fcc Rh Σ3(112)[11̄0] symmetric tilt GB with Ni solute, 1.41 solute atoms/nm² by r²SCAN (remark: this method missed its lab check) -> segregation energy from its most stable site in bulk Rh (negative if bound) (most stable site) -0.13 eV